DFT results

* loss of one H atom from adsorbed CH3CH(CH3)NCHCHNC(CH)CH3 to the Al/Co-terminated CoAl(110) surface, leaving CH3CH(CH3)NCCHNC(CH)CH3* and H*: harmonic transition-state theory on optB88-vdW//rev-vdW-DF2 (remark: the same calculation in rev-vdW-DF2 missed its lab check on barriers; the program warned about an electronic state) log10 k_f(200 °C) in s⁻¹ 5.7, log10 k_f(300 °C) in s⁻¹ 7.0, log10 k_f(400 °C) in s⁻¹ 8.0, log₁₀(k_−1/s⁻¹), reverse step, per site with θ = 1 for each reacting adsorbate, T = 300 °C 2.2